Relaxed structures from a DFT study of the reaction OH* + MeSO3H → O3SMe* + H2O (surface group's replacement) on hydroxylated anatase TiO2(001), with 4.7 terminal OH per nm²

They can include metastable forms and reference structures, such as a clean host or a free molecule. Learned potentials proposed many of the starting structures, and made any amorphous part.

A slab (CH16O81STi36), relaxed in r2SCAN+rVV10 with the first 63 atoms held:
135
Lattice="11.3252 0 0 0 11.3252 0 0 0 30" pbc="T T F"
H 8.209 0.358 6
H 1.219 0.565 6.51
H 5.074 3.08 6.616
O 7.602 0.597 6.709
H 11.316 2.146 6.725
O 0.296 0.587 6.818
O 3.492 0.589 6.821
H 3.692 1.567 6.768
H 7.426 2.144 6.76
O 11.254 3.138 6.787
O 4.137 3.077 6.883
O 7.269 3.125 6.881
O 0.017 5.879 7.621
O 3.733 5.895 7.627
O 7.56 5.909 7.598
O 11.28 9.149 7.622
O 3.805 9.166 7.598
O 7.571 9.197 7.658
Ti 11.31 4.165 8.206
Ti 3.755 10.856 8.22
Ti 7.536 10.867 8.233
Ti 3.772 4.221 8.28
Ti 7.527 4.213 8.252
Ti 11.322 10.812 8.269
Ti -0.001 7.499 8.414
Ti 3.772 7.538 8.405
Ti 7.549 7.511 8.417
O 5.666 11.151 8.643
O 1.909 3.917 8.657
O 9.411 4.004 8.693
O 9.453 11.131 8.65
O 5.644 4.198 8.778
O 5.663 7.532 8.775
O 9.434 7.519 8.785
O 1.884 7.566 8.78
O 1.871 10.9 8.752
O 3.765 3.738 10.233
O 7.541 3.722 10.218
O 11.323 3.737 10.187
O 7.551 11.246 10.197
O 11.315 11.25 10.237
O 3.781 11.277 10.204
O 3.774 7.502 10.328
O 7.546 7.479 10.333
O 11.324 7.494 10.337
Ti 1.874 3.714 10.639
Ti 9.431 3.734 10.633
Ti 5.655 11.305 10.639
Ti 9.438 11.298 10.65
Ti 5.659 3.75 10.664
Ti 1.887 7.501 10.727
Ti 5.658 7.518 10.728
Ti 9.437 7.509 10.728
Ti 1.89 11.271 10.658
O 1.876 1.839 11.058
O 5.665 1.846 11.059
O 9.434 1.844 11.06
O 1.883 5.615 11.093
O 5.657 5.631 11.125
O 9.435 5.617 11.103
O 1.894 9.389 11.119
O 5.66 9.404 11.093
O 9.427 9.398 11.096
O 1.89 11.292 12.649
O 5.656 11.286 12.606
O 9.434 11.297 12.637
O 1.866 3.72 12.673
O 5.661 3.725 12.695
O 9.442 3.726 12.679
O 1.889 7.505 12.689
O 5.656 7.52 12.693
O 9.428 7.514 12.681
Ti 1.889 9.409 13.038
Ti 5.661 9.411 13.03
Ti 9.429 9.417 13.028
Ti 1.886 1.849 13.108
Ti 5.657 1.833 13.08
Ti 9.432 1.867 13.098
Ti 1.881 5.596 13.11
Ti 5.663 5.595 13.125
Ti 9.426 5.604 13.112
O 3.773 9.42 13.434
O 7.545 9.411 13.428
O 11.322 9.409 13.423
O 3.771 1.842 13.525
O 7.557 1.823 13.509
O 3.765 5.616 13.548
O 11.321 5.623 13.533
O 11.317 1.812 13.557
O 7.541 5.611 13.561
O 5.673 1.43 14.973
O 9.445 5.915 15.044
O 1.882 9.435 14.986
O 5.658 9.441 14.985
O 9.439 9.415 14.977
O 1.896 1.646 15.068
O 9.414 1.711 15.091
O 5.641 5.849 15.085
O 1.876 5.876 15.071
Ti 11.321 9.43 15.336
Ti 3.773 9.419 15.353
Ti 7.546 9.4 15.353
Ti 0.001 1.437 15.523
Ti 3.791 1.39 15.498
Ti 7.549 1.387 15.48
Ti 3.772 6.08 15.512
Ti 7.549 6.071 15.548
Ti 11.306 6.113 15.496
O 0.023 7.788 16.121
O 3.752 7.761 16.118
O 7.536 7.782 16.146
O 7.589 11.051 16.137
O 11.315 11.084 16.121
O 3.747 11.041 16.167
O 4.055 2.465 16.893
O 7.184 2.506 16.894
H 3.969 3.47 16.904
H 11.192 3.481 16.921
O 11.249 5.018 16.943
O 0.017 2.488 17
H 7.539 4.053 17.031
O 3.736 4.978 16.969
O 7.608 5.044 16.962
H 6.247 2.49 17.158
H 3.046 4.984 17.666
H 0.539 5.071 17.708
H 0.545 2.404 18.419
O 1.778 4.55 18.804
H 3.596 2.441 19.147
O 0.801 2.386 19.414
S 1.674 3.571 19.892
C 3.264 2.849 20.101
H 3.931 3.635 20.448
H 3.171 2.071 20.855
O 1.19 4.038 21.145

A slab (CH16O81STi36), relaxed in r2SCAN+rVV10 with the first 63 atoms held:
135
Lattice="11.3252 0 0 0 11.3252 0 0 0 30" pbc="T T F"
H 8.209 0.358 6
H 1.219 0.565 6.51
H 5.074 3.08 6.616
O 7.602 0.597 6.709
H 11.316 2.146 6.725
O 0.296 0.587 6.818
O 3.492 0.589 6.821
H 3.692 1.567 6.768
H 7.426 2.144 6.76
O 11.254 3.138 6.787
O 4.137 3.077 6.883
O 7.269 3.125 6.881
O 0.017 5.879 7.621
O 3.733 5.895 7.627
O 7.56 5.909 7.598
O 11.28 9.149 7.622
O 3.805 9.166 7.598
O 7.571 9.197 7.658
Ti 11.31 4.165 8.206
Ti 3.755 10.856 8.22
Ti 7.536 10.867 8.233
Ti 3.772 4.221 8.28
Ti 7.527 4.213 8.252
Ti 11.322 10.812 8.269
Ti -0.001 7.499 8.414
Ti 3.772 7.538 8.405
Ti 7.549 7.511 8.417
O 5.666 11.151 8.643
O 1.909 3.917 8.657
O 9.411 4.004 8.693
O 9.453 11.131 8.65
O 5.644 4.198 8.778
O 5.663 7.532 8.775
O 9.434 7.519 8.785
O 1.884 7.566 8.78
O 1.871 10.9 8.752
O 3.765 3.738 10.233
O 7.541 3.722 10.218
O 11.323 3.737 10.187
O 7.551 11.246 10.197
O 11.315 11.25 10.237
O 3.781 11.277 10.204
O 3.774 7.502 10.328
O 7.546 7.479 10.333
O 11.324 7.494 10.337
Ti 1.874 3.714 10.639
Ti 9.431 3.734 10.633
Ti 5.655 11.305 10.639
Ti 9.438 11.298 10.65
Ti 5.659 3.75 10.664
Ti 1.887 7.501 10.727
Ti 5.658 7.518 10.728
Ti 9.437 7.509 10.728
Ti 1.89 11.271 10.658
O 1.876 1.839 11.058
O 5.665 1.846 11.059
O 9.434 1.844 11.06
O 1.883 5.615 11.093
O 5.657 5.631 11.125
O 9.435 5.617 11.103
O 1.894 9.389 11.119
O 5.66 9.404 11.093
O 9.427 9.398 11.096
O 1.883 11.289 12.649
O 5.658 11.284 12.603
O 9.438 11.3 12.642
O 1.873 3.719 12.671
O 5.651 3.725 12.694
O 9.443 3.731 12.681
O 1.889 7.498 12.696
O 5.654 7.515 12.699
O 9.417 7.523 12.661
Ti 1.883 9.405 13.042
Ti 5.657 9.409 13.033
Ti 9.427 9.424 13.03
Ti 1.889 1.842 13.11
Ti 5.659 1.828 13.078
Ti 9.444 1.874 13.104
Ti 1.88 5.585 13.112
Ti 5.652 5.59 13.128
Ti 9.419 5.62 13.094
O 3.771 9.423 13.434
O 7.543 9.416 13.433
O 11.318 9.401 13.428
O 3.776 1.842 13.52
O 7.561 1.827 13.511
O 11.319 5.621 13.524
O 11.321 1.822 13.562
O 3.76 5.621 13.57
O 7.532 5.6 13.551
O 5.676 1.396 14.96
O 9.431 6.097 14.969
O 1.88 9.427 14.986
O 5.655 9.434 14.985
O 9.434 9.394 14.981
O 1.907 1.618 15.059
O 9.42 1.727 15.103
O 1.852 5.786 15.107
O 5.654 5.796 15.115
Ti 11.317 9.416 15.347
Ti 3.769 9.403 15.355
Ti 7.544 9.403 15.358
Ti 0.012 1.438 15.539
Ti 3.797 1.371 15.494
Ti 7.551 1.392 15.471
Ti 3.769 6.042 15.541
Ti 7.559 6.085 15.519
Ti 11.304 6.103 15.473
O 3.746 7.733 16.106
O 0.03 7.776 16.129
O 7.596 11.054 16.135
O 11.307 11.076 16.12
O 7.503 7.777 16.154
O 3.75 11.021 16.17
O 10.882 4.945 16.83
O 4.085 2.456 16.871
O 7.153 2.546 16.851
H 3.973 3.46 16.905
O 7.882 5.005 16.894
O 0.106 2.471 17.01
H 11.287 3.468 16.981
H 7.625 4.039 16.96
O 3.73 4.958 16.996
H 6.209 2.538 17.099
H 9.939 4.962 17.088
H 3.022 4.899 17.688
H 0.673 2.298 18.482
O 1.884 4.392 18.774
H 3.74 2.31 19.193
O 0.952 2.239 19.451
S 1.813 3.465 19.89
C 3.402 2.742 20.133
H 4.069 3.537 20.463
H 3.307 1.984 20.907
O 1.326 3.948 21.138

A slab (CH16O81STi36), relaxed in r2SCAN+rVV10 with the first 63 atoms held:
135
Lattice="11.3252 0 0 0 11.3252 0 0 0 30" pbc="T T F"
H 8.209 0.358 6
H 1.219 0.565 6.51
H 5.074 3.08 6.616
O 7.602 0.597 6.709
H 11.316 2.146 6.725
O 0.296 0.587 6.818
O 3.492 0.589 6.821
H 3.692 1.567 6.768
H 7.426 2.144 6.76
O 11.254 3.138 6.788
O 4.137 3.077 6.883
O 7.269 3.125 6.881
O 0.017 5.879 7.621
O 3.733 5.895 7.627
O 7.56 5.909 7.598
O 11.28 9.149 7.622
O 3.805 9.166 7.598
O 7.571 9.197 7.658
Ti 11.31 4.165 8.206
Ti 3.755 10.856 8.22
Ti 7.536 10.867 8.233
Ti 3.772 4.221 8.28
Ti 7.527 4.213 8.252
Ti 11.322 10.812 8.269
Ti -0.001 7.499 8.414
Ti 3.772 7.538 8.405
Ti 7.549 7.511 8.417
O 9.453 11.131 8.65
O 5.666 11.151 8.643
O 1.91 3.917 8.657
O 9.411 4.004 8.693
O 5.644 4.198 8.778
O 5.663 7.532 8.775
O 9.434 7.519 8.785
O 1.884 7.566 8.78
O 1.871 10.9 8.752
O 3.765 3.738 10.233
O 7.541 3.722 10.218
O 11.323 3.737 10.187
O 7.551 11.246 10.197
O 11.315 11.25 10.237
O 3.781 11.277 10.204
O 3.774 7.502 10.328
O 7.546 7.479 10.333
O 11.324 7.494 10.337
Ti 1.874 3.714 10.639
Ti 9.431 3.734 10.633
Ti 5.655 11.305 10.639
Ti 9.438 11.298 10.65
Ti 5.659 3.75 10.664
Ti 1.887 7.501 10.727
Ti 5.658 7.518 10.728
Ti 9.437 7.51 10.728
Ti 1.89 11.271 10.658
O 1.876 1.839 11.058
O 5.665 1.846 11.06
O 9.434 1.844 11.06
O 1.883 5.615 11.093
O 5.657 5.632 11.125
O 9.435 5.617 11.103
O 1.894 9.389 11.119
O 5.66 9.404 11.093
O 9.427 9.398 11.096
O 5.649 11.297 12.626
O 9.43 11.289 12.626
O 1.879 3.718 12.671
O 5.663 3.726 12.693
O 9.431 3.723 12.683
O 1.898 7.503 12.687
O 5.646 7.524 12.69
O 9.44 7.512 12.684
O 1.885 11.289 12.651
Ti 1.885 9.407 13.039
Ti 5.649 9.419 13.027
Ti 9.436 9.41 13.026
Ti 5.645 1.85 13.101
Ti 1.879 1.852 13.099
Ti 9.427 1.852 13.086
Ti 1.893 5.598 13.117
Ti 5.653 5.604 13.123
Ti 9.454 5.595 13.116
O 3.769 9.426 13.435
O 7.543 9.41 13.42
O 11.321 9.393 13.426
O 3.761 1.826 13.547
O 7.542 1.814 13.517
O 11.312 1.807 13.516
O 7.55 5.633 13.547
O 0.008 5.604 13.55
O 3.78 5.602 13.554
O 9.421 1.61 15.041
O 9.439 5.881 15.049
O 1.883 9.409 14.992
O 5.659 9.438 14.979
O 9.427 9.434 14.976
O 5.672 1.617 15.055
O 1.849 1.67 15.073
O 1.903 5.9 15.053
O 5.668 5.877 15.077
Ti 7.543 9.417 15.329
Ti 11.319 9.396 15.345
Ti 3.77 9.43 15.356
Ti 3.765 1.43 15.536
Ti 7.542 1.401 15.487
Ti 11.324 1.403 15.49
Ti 0.009 6.075 15.538
Ti 3.773 6.092 15.54
Ti 7.56 6.098 15.491
O 3.801 7.771 16.135
O 7.545 7.773 16.115
O 11.308 7.785 16.148
O 7.534 11.064 16.125
O 11.307 11.062 16.114
O 3.758 11.051 16.152
O 3.778 2.475 16.932
H 7.71 4.052 16.92
O 7.634 2.51 16.957
O 11.131 2.486 16.975
H 3.744 3.473 17.013
H 0.05 4.057 17.031
O 0.038 5.049 16.955
O 3.767 5.027 16.999
O 7.624 5.053 16.985
H 10.269 2.417 17.408
H 6.999 2.486 17.702
H 4.114 5.236 17.9
H 7.451 5.324 18.367
O 6.146 3.218 19.187
O 7.251 5.401 19.404
O 4.798 5.259 19.452
S 6.02 4.542 19.75
C 6.17 4.448 21.498
H 7.107 3.952 21.738
H 5.321 3.869 21.854
H 6.143 5.458 21.9

A slab (CH14O80STi36), relaxed in r2SCAN+rVV10 with the first 63 atoms held:
132
Lattice="11.3252 0 0 0 11.3252 0 0 0 30" pbc="T T F"
H 8.209 0.358 6
H 1.219 0.565 6.51
H 5.074 3.08 6.616
O 7.602 0.597 6.709
H 11.316 2.146 6.725
O 0.296 0.587 6.818
O 3.492 0.589 6.821
H 3.692 1.567 6.768
H 7.426 2.144 6.76
O 11.254 3.138 6.787
O 4.137 3.077 6.883
O 7.269 3.125 6.881
O 0.017 5.879 7.621
O 3.733 5.895 7.627
O 7.56 5.909 7.598
O 11.28 9.149 7.622
O 3.805 9.166 7.598
O 7.571 9.197 7.658
Ti 11.31 4.165 8.206
Ti 3.755 10.856 8.22
Ti 7.536 10.867 8.233
Ti 3.772 4.221 8.28
Ti 7.527 4.213 8.252
Ti 11.322 10.812 8.269
Ti -0.001 7.499 8.414
Ti 3.772 7.538 8.405
Ti 7.549 7.511 8.417
O 5.666 11.151 8.643
O 1.909 3.917 8.657
O 9.411 4.004 8.693
O 9.453 11.131 8.65
O 5.644 4.198 8.778
O 5.663 7.532 8.775
O 9.434 7.519 8.785
O 1.884 7.566 8.78
O 1.871 10.9 8.752
O 3.765 3.738 10.233
O 7.541 3.722 10.218
O 11.323 3.737 10.187
O 7.551 11.246 10.197
O 11.315 11.25 10.237
O 3.781 11.277 10.204
O 3.774 7.502 10.328
O 7.546 7.479 10.333
O 11.324 7.494 10.337
Ti 1.874 3.714 10.639
Ti 9.431 3.734 10.633
Ti 5.655 11.305 10.639
Ti 9.438 11.298 10.65
Ti 5.659 3.75 10.664
Ti 1.887 7.501 10.727
Ti 5.658 7.518 10.728
Ti 9.437 7.509 10.728
Ti 1.89 11.271 10.658
O 1.876 1.839 11.058
O 5.665 1.846 11.059
O 9.434 1.844 11.06
O 1.883 5.615 11.093
O 5.657 5.631 11.125
O 9.435 5.617 11.103
O 1.894 9.389 11.119
O 5.66 9.404 11.093
O 9.427 9.398 11.096
O 5.655 11.304 12.63
O 9.432 11.282 12.601
O 1.883 3.726 12.672
O 5.654 3.735 12.692
O 9.433 3.727 12.682
O 1.886 7.502 12.691
O 5.641 7.526 12.69
O 9.447 7.511 12.692
O 1.885 11.293 12.653
Ti 1.882 9.41 13.04
Ti 5.647 9.423 13.026
Ti 9.44 9.406 13.025
Ti 9.429 1.834 13.072
Ti 1.888 1.854 13.108
Ti 5.664 1.854 13.114
Ti 1.881 5.598 13.12
Ti 5.642 5.605 13.115
Ti 9.453 5.582 13.114
O 3.767 9.449 13.43
O 7.545 9.447 13.413
O 11.321 9.428 13.431
O 11.318 1.844 13.512
O 7.548 1.867 13.515
O 3.773 5.636 13.55
O 7.543 5.682 13.526
O 3.769 1.845 13.564
O 11.321 5.627 13.563
O 9.433 1.341 14.948
O 1.885 9.347 14.99
O 5.658 9.381 14.971
O 9.429 9.408 14.979
O 1.848 1.63 15.074
O 5.69 1.593 15.065
O 9.412 5.75 15.089
O 1.895 5.815 15.082
O 5.671 5.793 15.095
Ti 7.543 9.408 15.319
Ti 3.769 9.41 15.35
Ti 11.32 9.375 15.354
Ti 3.772 1.421 15.538
Ti 7.567 1.359 15.492
Ti 11.308 1.353 15.466
Ti 3.757 6.062 15.542
Ti 7.547 6.06 15.471
Ti 11.321 6.029 15.569
O 3.805 7.739 16.119
O 7.56 7.717 16.062
O 11.284 7.736 16.14
O 0.03 11.01 16.145
O 3.762 11.031 16.139
O 7.499 11.002 16.153
O 10.9 2.509 16.826
O 7.944 2.43 16.861
O 3.773 2.478 16.924
H 9.939 2.533 17.017
H 3.748 3.473 17.045
O 0.011 5.047 17.03
O 3.796 5.03 17.041
H 11.284 4.054 17.055
O 7.545 5.117 17.115
H 7.507 2.776 17.671
H 4.423 5.318 17.744
S 7.045 5.124 18.557
O 5.809 5.861 18.671
O 7.035 3.753 19.016
H 8.326 7.027 19.006
H 9.254 5.509 19.226
C 8.306 6.014 19.401
H 8.05 6.016 20.459

A slab (CH14O80STi36), relaxed in r2SCAN+rVV10 with the first 63 atoms held:
132
Lattice="11.3252 0 0 0 11.3252 0 0 0 30" pbc="T T F"
H 8.209 0.358 6
H 1.219 0.565 6.51
H 5.074 3.08 6.616
O 7.602 0.597 6.709
H 11.316 2.146 6.725
O 0.296 0.587 6.818
O 3.492 0.589 6.821
H 3.692 1.567 6.768
H 7.426 2.144 6.76
O 11.254 3.138 6.787
O 4.137 3.077 6.883
O 7.269 3.125 6.881
O 0.017 5.879 7.621
O 3.733 5.895 7.627
O 7.56 5.909 7.598
O 11.28 9.149 7.622
O 3.805 9.166 7.598
O 7.571 9.197 7.658
Ti 11.31 4.165 8.206
Ti 3.755 10.856 8.22
Ti 7.536 10.867 8.233
Ti 3.772 4.221 8.28
Ti 7.527 4.213 8.252
Ti 11.322 10.812 8.269
Ti -0.001 7.499 8.414
Ti 3.772 7.538 8.405
Ti 7.549 7.511 8.417
O 5.666 11.151 8.643
O 1.909 3.917 8.657
O 9.411 4.004 8.693
O 9.453 11.131 8.65
O 5.644 4.198 8.778
O 5.663 7.532 8.775
O 9.434 7.519 8.785
O 1.884 7.566 8.78
O 1.871 10.9 8.752
O 3.765 3.738 10.233
O 7.541 3.722 10.218
O 11.323 3.737 10.187
O 7.551 11.246 10.197
O 11.315 11.25 10.237
O 3.781 11.277 10.204
O 3.774 7.502 10.328
O 7.546 7.479 10.333
O 11.324 7.494 10.337
Ti 1.874 3.714 10.639
Ti 9.431 3.734 10.633
Ti 5.655 11.305 10.639
Ti 9.438 11.298 10.65
Ti 5.659 3.75 10.664
Ti 1.887 7.501 10.727
Ti 5.658 7.518 10.728
Ti 9.437 7.509 10.728
Ti 1.89 11.271 10.658
O 1.876 1.839 11.058
O 5.665 1.846 11.059
O 9.434 1.844 11.06
O 1.883 5.615 11.093
O 5.657 5.631 11.125
O 9.435 5.617 11.103
O 1.894 9.389 11.119
O 5.66 9.404 11.093
O 9.427 9.398 11.096
O 5.658 11.287 12.602
O 9.431 11.299 12.638
O 1.87 3.72 12.67
O 5.675 3.72 12.698
O 9.431 3.724 12.677
O 1.896 7.509 12.668
O 5.657 7.515 12.701
O 9.417 7.508 12.687
O 1.894 11.292 12.657
Ti 1.89 9.412 13.036
Ti 5.657 9.406 13.031
Ti 9.419 9.418 13.025
Ti 5.669 1.821 13.091
Ti 1.898 1.863 13.098
Ti 9.432 1.871 13.098
Ti 1.872 5.614 13.095
Ti 5.669 5.584 13.133
Ti 9.429 5.605 13.125
O 3.772 9.412 13.434
O 7.539 9.413 13.423
O 11.319 9.367 13.407
O 3.77 1.838 13.526
O 7.568 1.815 13.54
O 11.323 1.778 13.53
O 3.771 5.607 13.543
O 11.317 5.595 13.522
O 7.54 5.618 13.586
O 5.67 1.405 14.968
O 1.876 6.057 14.99
O 1.878 9.405 14.985
O 5.655 9.494 14.982
O 9.43 9.456 14.965
O 1.885 1.751 15.09
O 9.448 1.787 15.114
O 5.627 5.798 15.124
O 9.457 5.882 15.076
Ti 7.541 9.443 15.35
Ti 11.313 9.403 15.313
Ti 3.771 9.435 15.355
Ti 0.016 1.442 15.485
Ti 3.802 1.421 15.504
Ti 7.562 1.439 15.523
Ti 0.001 6.115 15.504
Ti 3.762 6.1 15.485
Ti 7.551 6.085 15.571
O 0.005 11.104 16.032
O 3.807 7.782 16.118
O 7.529 7.808 16.12
O 11.274 7.811 16.144
O 7.589 11.088 16.141
O 3.705 11.067 16.157
O 7.054 2.617 16.82
O 4.106 2.518 16.874
H 3.842 3.485 16.945
O 3.368 4.961 16.885
O 0.267 5.052 16.901
H 6.094 2.632 17.015
O 7.617 5.126 17.033
H 7.525 4.139 17.112
H 2.418 4.928 17.104
O 0.084 2.325 17.161
H 10.976 4.662 17.566
O 9.398 1.347 18.166
S 10.448 2.3 18.369
O 10.083 3.673 18.646
H 0.514 0.724 19.406
C 0.181 1.729 19.658
H 1.023 2.412 19.747
H 10.917 1.72 20.573

A slab (CH14O80STi36), relaxed in r2SCAN+rVV10 with the first 63 atoms held:
132
Lattice="11.3252 0 0 0 11.3252 0 0 0 30" pbc="T T F"
H 8.209 0.358 6
H 1.219 0.565 6.51
H 5.074 3.08 6.616
O 7.602 0.597 6.709
H 11.316 2.146 6.725
O 0.296 0.587 6.818
O 3.492 0.589 6.821
H 3.692 1.567 6.768
H 7.426 2.144 6.76
O 11.254 3.138 6.787
O 4.137 3.077 6.883
O 7.269 3.125 6.881
O 0.017 5.879 7.621
O 3.733 5.895 7.627
O 7.56 5.909 7.598
O 11.28 9.149 7.622
O 3.805 9.166 7.598
O 7.571 9.197 7.658
Ti 11.31 4.165 8.206
Ti 3.755 10.856 8.22
Ti 7.536 10.867 8.233
Ti 3.772 4.221 8.28
Ti 7.527 4.213 8.252
Ti 11.322 10.812 8.269
Ti -0.001 7.499 8.414
Ti 3.772 7.538 8.405
Ti 7.549 7.511 8.417
O 5.666 11.151 8.643
O 1.909 3.917 8.657
O 9.411 4.004 8.693
O 9.453 11.131 8.65
O 5.644 4.198 8.778
O 5.663 7.532 8.775
O 9.434 7.519 8.785
O 1.884 7.566 8.78
O 1.871 10.9 8.752
O 3.765 3.738 10.233
O 7.541 3.722 10.218
O 11.323 3.737 10.187
O 7.551 11.246 10.197
O 11.315 11.25 10.237
O 3.781 11.277 10.204
O 3.774 7.502 10.328
O 7.546 7.479 10.333
O 11.324 7.494 10.337
Ti 1.874 3.714 10.639
Ti 9.431 3.734 10.633
Ti 5.655 11.305 10.639
Ti 9.438 11.298 10.65
Ti 5.659 3.75 10.664
Ti 1.887 7.501 10.727
Ti 5.658 7.518 10.728
Ti 9.437 7.509 10.728
Ti 1.89 11.271 10.658
O 1.876 1.839 11.058
O 5.665 1.846 11.059
O 9.434 1.844 11.06
O 1.883 5.615 11.093
O 5.657 5.631 11.125
O 9.435 5.617 11.103
O 1.894 9.389 11.119
O 5.66 9.404 11.093
O 9.427 9.398 11.096
O 5.658 11.287 12.603
O 9.429 11.299 12.637
O 1.871 3.72 12.67
O 5.676 3.721 12.698
O 9.432 3.724 12.677
O 1.895 7.51 12.668
O 5.658 7.515 12.701
O 9.421 7.508 12.688
O 1.896 11.292 12.656
Ti 1.891 9.412 13.036
Ti 5.658 9.407 13.031
Ti 9.42 9.418 13.025
Ti 5.669 1.822 13.09
Ti 1.899 1.862 13.097
Ti 9.431 1.871 13.097
Ti 1.874 5.614 13.095
Ti 5.671 5.585 13.134
Ti 9.433 5.604 13.127
O 3.773 9.411 13.435
O 7.54 9.41 13.423
O 11.32 9.374 13.408
O 3.77 1.84 13.525
O 7.566 1.816 13.539
O 11.321 1.778 13.529
O 3.773 5.607 13.542
O 11.32 5.593 13.524
O 7.543 5.619 13.586
O 5.669 1.405 14.968
O 1.879 6.065 14.987
O 1.878 9.407 14.986
O 5.657 9.493 14.983
O 9.431 9.46 14.965
O 1.885 1.742 15.085
O 9.445 1.781 15.113
O 5.63 5.798 15.124
O 9.462 5.876 15.079
Ti 11.314 9.407 15.314
Ti 3.772 9.434 15.356
Ti 7.542 9.44 15.35
Ti 0.013 1.441 15.482
Ti 3.8 1.419 15.503
Ti 7.559 1.436 15.521
Ti 0.006 6.116 15.509
Ti 3.764 6.101 15.484
Ti 7.555 6.082 15.571
O 0.004 11.105 16.043
O 3.81 7.782 16.12
O 7.534 7.805 16.119
O 11.273 7.814 16.141
O 7.591 11.087 16.142
O 3.706 11.066 16.159
O 7.056 2.61 16.825
O 4.095 2.514 16.876
H 3.836 3.483 16.943
O 3.365 4.961 16.88
O 0.295 5.07 16.913
H 6.099 2.619 17.028
O 7.62 5.116 17.029
O 0.093 2.349 17.139
H 7.516 4.129 17.101
H 2.413 4.933 17.098
H 11.043 4.679 17.612
O 9.422 1.412 18.21
S 10.523 2.309 18.397
O 10.238 3.684 18.749
H 0.564 0.628 19.287
C 0.296 1.635 19.6
H 1.174 2.273 19.668
H 11.084 1.614 20.546

A slab (CH14O80STi36), relaxed in r2SCAN+rVV10 with the first 63 atoms held:
132
Lattice="11.3252 0 0 0 11.3252 0 0 0 30" pbc="T T F"
H 8.209 0.358 6
H 1.219 0.565 6.51
H 5.074 3.08 6.616
O 7.602 0.597 6.709
H 11.316 2.146 6.725
O 0.296 0.587 6.818
O 3.492 0.589 6.821
H 3.692 1.567 6.768
H 7.426 2.144 6.76
O 11.254 3.138 6.788
O 4.137 3.077 6.883
O 7.269 3.125 6.881
O 0.017 5.879 7.621
O 3.733 5.895 7.627
O 7.56 5.909 7.598
O 11.28 9.149 7.622
O 3.805 9.166 7.598
O 7.571 9.197 7.658
Ti 11.31 4.165 8.206
Ti 3.755 10.856 8.22
Ti 7.536 10.867 8.233
Ti 3.772 4.221 8.28
Ti 7.527 4.213 8.252
Ti 11.322 10.812 8.269
Ti -0.001 7.499 8.414
Ti 3.772 7.538 8.405
Ti 7.549 7.511 8.417
O 9.453 11.131 8.65
O 5.666 11.151 8.643
O 1.91 3.917 8.657
O 9.411 4.004 8.693
O 5.644 4.198 8.778
O 5.663 7.532 8.775
O 9.434 7.519 8.785
O 1.884 7.566 8.78
O 1.871 10.9 8.752
O 3.765 3.738 10.233
O 7.541 3.722 10.218
O 11.323 3.737 10.187
O 7.551 11.246 10.197
O 11.315 11.25 10.237
O 3.781 11.277 10.204
O 3.774 7.502 10.328
O 7.546 7.479 10.333
O 11.324 7.494 10.337
Ti 1.874 3.714 10.639
Ti 9.431 3.734 10.633
Ti 5.655 11.305 10.639
Ti 9.438 11.298 10.65
Ti 5.659 3.75 10.664
Ti 1.887 7.501 10.727
Ti 5.658 7.518 10.728
Ti 9.437 7.51 10.728
Ti 1.89 11.271 10.658
O 1.876 1.839 11.058
O 5.665 1.846 11.06
O 9.434 1.844 11.06
O 1.883 5.615 11.093
O 5.657 5.632 11.125
O 9.435 5.617 11.103
O 1.894 9.389 11.119
O 5.66 9.404 11.093
O 9.427 9.398 11.096
O 5.601 11.302 12.615
O 9.485 11.302 12.626
O 1.874 3.727 12.675
O 5.592 3.718 12.669
O 9.5 3.718 12.65
O 1.884 7.512 12.676
O 5.714 7.522 12.712
O 9.368 7.51 12.707
O 1.89 11.279 12.651
Ti 1.89 9.406 13.047
Ti 9.372 9.41 13.048
Ti 1.889 1.85 13.082
Ti 5.603 1.831 13.078
Ti 9.488 1.852 13.06
Ti 1.872 5.612 13.099
Ti 5.656 5.573 13.105
Ti 9.426 5.576 13.109
Ti 5.71 9.412 13.051
O 3.785 9.403 13.447
O 11.308 9.38 13.435
O 7.545 9.612 13.438
O 0.012 1.784 13.499
O 3.75 1.811 13.512
O 7.561 1.833 13.462
O 7.535 5.479 13.481
O 3.773 5.674 13.517
O 11.314 5.654 13.525
O 1.873 1.688 15.049
O 5.644 1.697 15.016
O 1.884 5.93 15.023
O 1.881 9.384 15.008
O 5.681 9.529 15.02
O 9.413 9.499 15.014
O 9.475 1.84 15.056
O 5.622 5.592 15.136
O 9.438 5.631 15.093
O 7.52 7.602 15.158
Ti 3.788 9.431 15.341
Ti 11.309 9.405 15.317
Ti 7.561 1.718 15.35
Ti 7.547 5.938 15.432
Ti 0.003 1.446 15.491
Ti 3.766 1.444 15.525
Ti 11.315 6.05 15.508
Ti 3.784 6.061 15.48
Ti 7.545 9.55 15.477
O 7.574 0.009 15.976
O 3.858 7.745 16.065
O 11.226 7.757 16.101
O 0.009 11.098 16.068
O 3.733 11.076 16.127
O 7.432 3.436 16.189
H 6.641 3.521 16.741
O 0.097 2.476 17.032
O 3.787 2.467 16.964
H 3.705 3.462 17.025
O 3.452 5.011 16.974
O 0.162 5.068 16.983
H 0.054 4.08 17.055
H 2.535 5.09 17.283
O 7.562 6.35 17.409
O 7.599 8.845 17.367
H 0.822 2.247 17.629
S 7.598 7.611 18.224
H 9.946 7.576 18.157
C 9.199 7.595 18.95
O 6.583 7.645 19.222
H 9.264 6.698 19.563
H 9.29 8.49 19.562
